First-principles data

theta-Al$_2$O$_3$ [#12], vacancy-assisted diffusion of substitutional nitrogen on oxygen sites, path: the lowest for long-range travel along one line, charge -1; r2SCAN meta-GGA (remark: a rival form or path lies close; not checked against measurements); migration barrier at a hydrostatic volume change of -1.5% 4.528 eV; migration barrier at a hydrostatic volume change of +1.5% 4.445 eV; migration barrier at -2% biaxial strain in the (001) plane 4.483 eV; migration barrier at +2% biaxial strain in the (001) plane 4.347 eV; migration barrier at -1% strain under uniaxial stress along [100] 4.428 eV; migration barrier at +1% strain under uniaxial stress along [100] 4.545 eV